Cs₃OI (P6₃/mmc)
functional: r2SCAN+rVV10
heat of formation: -1.50 eV per atom

Be₂Sn₂AsP₃ (C2)
functional: DFT-r2SCAN
heat of formation: -0.28 eV per atom

Sr₄Mg₃Ga₅ (P6₃/mmc)
functional: r2SCAN+rVV10
heat of formation: -0.33 eV per atom

Zn₁₆Hf₁₅VO₄₈ (P1)
functional: DFT-r2SCAN
heat of formation: -2.82 eV per atom

2H delafossite silver aluminate
functional: r2SCANh
heat of formation: -2.19 eV per atom

Sr₂MnAs₂ (Cmc2₁)
functional: r2SCAN+rVV10
heat of formation: -1.16 eV per atom

La₅Al₉ (R3̄m)
functional: DFT-r2SCAN
heat of formation: -0.51 eV per atom

LaCo₂GeN (Cmcm)
functional: DFT-r2SCAN
heat of formation: -0.63 eV per atom

Mg3Ni3MnO8 (C2/m)
functional: r2SCAN+U
heat of formation: -2.12 eV per atom

SrTi(PO4)2 (C2/c)
functional: r2SCAN+rVV10
heat of formation: -3.00 eV per atom

Cs₂Te₃ (Cmc2₁)
functional: DFT-HSE06
heat of formation: -0.86 eV per atom

Hf₄N₃ (R3m)
functional: DFT-r2SCAN
heat of formation: -1.64 eV per atom

NaC₅H₂O₅N₃·2H₂O (P1̄)
functional: DFT-HSE06
heat of formation: -0.50 eV per atom

RbMo₃S₃ (P6₃/m)
functional: DFT-PBEsol
heat of formation: -0.86 eV per atom

Ru₅Si₃ (Pbam)
functional: DFT-r2SCAN
heat of formation: -0.46 eV per atom

ZnS2O6F2 (P-3)
functional: r2SCAN+rVV10
heat of formation: -1.69 eV per atom